First-principles data

compound & symmetry & system & theory & remark & highest phonon wavenumber at q = 0 (without LO–TO splitting) [1/cm] \\
\hline
Ag2Cs3Br & P4/mmm & using the Cs3Ag2I cell parameters & SevenNet-l3i5 (machine-learned potential) & without LO-TO splitting & 72 \\
Nb3Mo2N5 & P-6m2 & - & PET-OMat-S (machine-learned potential) & without LO-TO splitting & 657 \\